Simulation summary

Ga2InS4 [Fd-3m, no. 227] was studied in DFT-r2SCAN, where its ρ equals 4.36 g/cc, its atomization energy per atom equals 3.43 eV/atom and its density of states at the Fermi level equals 0.294 per eV per atom.
BaO12Sr2Y6 [P-6, no. 174] was studied in DFT-r2SCAN, where its ρ equals 5.47 g/cc, its decomposition energy (negative if stable) equals 16 meV/atom and its atomization energy per atom equals 6.66 eV/atom.